Simulation summary

When AlCuPtMg in F-43m is calculated with r2SCAN, the ⟨q<sub>Bader</sub>⟩(Mg) is 1.62 e, the ⟨q<sub>Bader</sub>⟩(Pt) is -2.76 e, the ⟨q<sub>Bader</sub>⟩(Cu) is -0.59 e and the ⟨q<sub>Bader</sub>⟩(Al) is 1.73 e.

When MoMnBaO<sub>6</sub> in P312 is calculated with r2SCAN+U, the ⟨q<sub>Bader</sub>⟩(Ba) is 1.72 e, the ⟨q<sub>Bader</sub>⟩(Mn) is 2.01 e, the ⟨q<sub>Bader</sub>⟩(Mo) is 2.91 e and the ⟨q<sub>Bader</sub>⟩(O) is -1.11 e.

When Heusler SnNbNi<sub>2</sub> is calculated with r2SCAN, the ⟨q<sub>Bader</sub>⟩(Ni) is -0.57 e, the ⟨q<sub>Bader</sub>⟩(Nb) is 1.09 e and the ⟨q<sub>Bader</sub>⟩(Sn) is 0.04 e.

When Ga<sub>3</sub>PTe<sub>3</sub> in Cm is calculated with r2SCAN+rVV10, the ⟨q<sub>Bader</sub>⟩(Ga) is 0.74 e, the ⟨q<sub>Bader</sub>⟩(P) is -0.86 e and the ⟨q<sub>Bader</sub>⟩(Te) is -0.46 e.

When Np2C3 in I-43d is calculated with r2SCAN, the ⟨q<sub>Bader</sub>⟩(Np) is 1.61 e and the ⟨q<sub>Bader</sub>⟩(C) is -1.07 e.

When Zn<sub>10</sub>Ag<sub>2</sub>La in Fmmm is calculated with r2SCAN, the ⟨q<sub>Bader</sub>⟩(La) is 1.42 e, the ⟨q<sub>Bader</sub>⟩(Ag) is -0.42 e and the ⟨q<sub>Bader</sub>⟩(Zn) is -0.06 e.

When Ni6SnTe2 in I4mm is calculated with r2SCAN, the ⟨q<sub>Bader</sub>⟩(Ni) is -0.06 e, the ⟨q<sub>Bader</sub>⟩(Sn) is 0.53 e and the ⟨q<sub>Bader</sub>⟩(Te) is -0.07 e.

We ran r2SCAN+U on PbNi<sub>3</sub>P<sub>4</sub>O<sub>14</sub> in P2<sub>1</sub>/c and found that its ⟨q<sub>Bader</sub>⟩(Pb) is 1.57 e, its ⟨q<sub>Bader</sub>⟩(Ni) is 1.44 e, its ⟨q<sub>Bader</sub>⟩(P) is 3.88 e and its ⟨q<sub>Bader</sub>⟩(O) is -1.53 e.